First-principles data

Crystal, Case, Theory, Remark, Ir Bader charge (ground state) [e], q_Bader(Ir) with the core hole (hole charge included) [e]
Ir(111)-(2×2) with 0.25 ML of O in fcc sites, "surface Ir atom (bonded to 9 Ir, and to O of the adsorbate; 1.2 Å below the adsorbate-free surface's top heavy atom) beside intact adsorbed Mo(CO)6, coverage 0.98 × 10¹⁴ cm⁻²", r2SCAN on r2SCAN+rVV10 geometries, "partly dissociated, with a bond stretched by over 18%; at best metastable, as a reacted form is lower; a bond of the surface opens", 0.10, -0.06